polar Pca2_1 Hf₀.₅Zr₀.₅O₂(001) slab between the Ti faces of two TiN(111) electrodes shorted together, 8 cation planes thick, ordered alloy, rock-salt TiN strained to fit the film, abrupt single-domain model, polarization counted from cubic fluorite, polarized from bottom to top, with one added O atom between cation planes 3 and 4 from the bottom, one per 79 Å², neutral cell, planes counted from the interface that the polarization points away from / r2SCAN+rVV10 (remark: not checked against measurements; the film became distorted at an interface) / defect-induced band shift relative to the Fermi level in cation plane 7: 0.22 eV / defect-induced band shift relative to the Fermi level in cation plane 8: 0.06 eV